double perovskite Ca₂ScSbO₆, electrons | HSE06 + spin-orbit coupling | Seebeck coefficient at 300 K (doping 1e+18 per cm³): -469 μV/K | Seebeck coefficient at 300 K (doping 1e+19 per cm³): -277 μV/K | Seebeck coefficient at 300 K (doping 1e+20 per cm³): -132 μV/K | Seebeck coefficient at 300 K (doping 1e+21 per cm³): -50 μV/K